{"compound": "PdRhLa4", "space_group": "#124", "system": "(1 0 1) surface, 4.7 Å thick film", "method": "r²SCAN+SOC", "work function Φ [eV]": 2.70}
{"compound": "NiPtCo3Fe5", "space_group": "#99", "system": "(1 1 0) surface, 5.8 Å thick film", "method": "r²SCAN", "work function Φ [eV]": 4.82}
{"compound": "Pt3Ba", "space_group": "#166", "system": "(10-10) surface, 3.9 Å thick film", "method": "LDA", "work function Φ [eV]": 2.97}
{"compound": "RhZr4Ge", "space_group": "#97", "system": "(1 0 0) surface, 6.5 Å thick film", "method": "HSE06", "work function Φ [eV]": 3.12}
{"compound": "RhPdO2", "space_group": "R-3m", "system": "(10-10) surface, 5.2 Å film", "method": "PBEsol", "work function Φ [eV]": 5.11}
{"compound": "Ag3Ga2", "space_group": "R-3", "system": "(10-11) surface, 12.0 Å film", "method": "r²SCAN", "work function Φ [eV]": 4.39}
{"compound": "CoCrP", "space_group": "#62", "system": "(0 1 0) surface, 7.0 Å thick film", "method": "PBEsol", "work function Φ [eV]": 4.78}
{"compound": "GaZn3Sr3", "space_group": "#2", "system": "(0 0 1) surface, 14.6 Å thick film", "method": "rev-vdW-DF2", "remark": "doubtful: the cell's symmetry or starting geometry may have kept it from a lower structure", "work function Φ [eV]": 3.56}